DFT results

acid dissociation [Co(H2O)6]²⁺ ⇌ [Co(OH)(H2O)5]⁺ + H⁺ in water | LC-ωPBE-D3(BJ)/SMD//B3LYP-D4 with no outer waters and a literature proton hydration energy (remark: the same calculation in ωB97M-V/SMD missed its lab check; the method's mean absolute error on like measurements is 4.1 log units) | pKa (25 °C): 10.7
aqueous-phase deprotonation step [Co(OH)3(H2O)3] → [Co(OH)4(H2O)2]⁻ + H⁺ | DLPNO-CCSD(T)/CBS//B3LYP-D4 plus ωB97M-V/SMD solvation with no outer waters and a literature proton hydration energy (remark: the same calculation in ωB97M-V/SMD missed its lab check; the method's mean absolute error on like measurements is 4.4 log units; a large T1 diagnostic) | pKa (25 °C): 15.0